First-principles data

- Al2NP in P-6m2: PET-OMAD-S (machine-learned potential) (remark: doubtful: it includes the strain energy of another functional's geometry) formation energy 0.18 eV per atom